DFT results

Ca2TeO5 in C2/c, neutral vacancy on the Te sublattice (VTe), supercell of 32 atoms; BEEF-vdW; calculated gap between filled and empty levels: 0.617 eV
TiSnSSe3 in Cm, 2D slab, 2-layer stack; r²SCAN+D3(BJ); density of states within about 0.2 eV of the Fermi level: 0.194 states/eV per atom
MgRuAs in P-62m; DFT-LDA; calculated band gap: 0.00 eV
Ir2Ga in P2/m, Co dopant on an Ir site (CoIr) (next to 6 Ga and 7 Ir), 1 out of 16; vdW-DF2 (remark: doubtful: it includes the strain energy of another functional's geometry); substitution energy: 0.12 eV
TaMn2Cr3 in Amm2; PET-OMat-S (machine-learned potential); shear modulus (Hill average): 102.0 GPa; Young's modulus (Hill average): 262.6 GPa; highest zone-centre vibration of the computed cell: 300.4 cm⁻¹; energy of mixing from TaCr5 and TaMn5 in the Cmmm structure: -36.07 meV/atom; Poisson's ratio (Hill average): 0.287; longitudinal speed of sound in a polycrystal: 5.865 km/s
SrMg2InSn in I4mm, (100) surface plane, film 9.3 angstroms in thickness; r2SCAN meta-GGA; calculated band gap: 0.00 eV
VW4Si10 in Fmmm, (010) surface, 7.8 Å film; rev-vdW-DF2 (remark: doubtful: it includes the strain energy of another functional's geometry); surface energy: 2.61 J/m2
NaLiO2 in Cmmm; r2SCAN meta-GGA; volume: 12.3 Å³/atom
Cu2CdGeS2Te2 in C2; DFT-LDA; calculated gap between filled and empty levels: 0.119 eV
Cd5S2Se3 in Imm2, (100) surface plane, film 8.5 angstroms in thickness; PET-MAD-S 1.6 (machine-learned potential); surface energy: 0.39 J/m2
CdAl4As4Se in R3m, S dopant on an As site (SAs) (site 1 of 4), 1 out of 16; r2SCAN meta-GGA; lattice constant a: 4.047 Å; lattice constant c: 50.17 Å; mean distance from the doped site to its 4 nearest neighbours: 2.513 Å; change in volume per atom: -0.505 %
Fr2WBr6 in Fm-3m, (111) surface, 6.2 Å film; BEEF-vdW; work function: 4.21 eV
Ru2PtNiAl4 in R-3m, (11-20) surface plane, film 8.4 angstroms in thickness; r2SCAN meta-GGA; mean distance to the nearest neighbour: 2.502 Å; distance between the film's outermost nuclei: 6.477 Å; shortest distance between two atoms: 2.431 Å
Pt2STe3 in C2/m, 2D slab, 1L nanosheet; rVV10; electron affinity: 4.48 eV
La2RuIr3 in P63/mmc, (10-10) surface plane, film 9.4 angstroms in thickness; r2SCAN meta-GGA; calculated band gap: 0.00 eV
RbTlIn2Cl4 in P2/m; r2SCAN meta-GGA; volume: 33.6 Å³/atom